First-principles data

kotulskite (palladium monotelluride), Se_Te, 1 of 16 replaced
functional: SG4
density of states N(E) averaged over approximately E_F ± 0.4 eV: 0.491 states/eV per atom

HfNbSeTe3 (Pm, no. 6), neutral Vac_Nb, simulation box of 24 atoms
functional: vdW-DF-cx
density of states N(E) averaged over approximately E_F ± 0.4 eV: 0.502 states/eV per atom

Ir3Co5Ni2 (P3m1, no. 156)
functional: rMS-RPBEl
density of states N(E) averaged over approximately E_F ± 0.4 eV: 1.070 states/eV per atom
spin polarization P close to the Fermi level: -33.02 %
largest local magnetic moment (spin contribution): 1.891 μ_B

Nb3S4 (P-3m1, no. 164)
functional: LDA
density of states N(E) averaged over approximately E_F ± 0.4 eV: 0.328 states/eV per atom